{"compound": "Cu2MnTe3", "space_group": "Imm2, #44", "method": "r2SCAN meta-GGA", "heat of formation [eV atom⁻¹]": -0.21}